First-principles data

NbTa2Ge2Si4 (space group C2) / GGA-PBE / mean distance between the niobium site and the 14 closest atoms 2.901 Å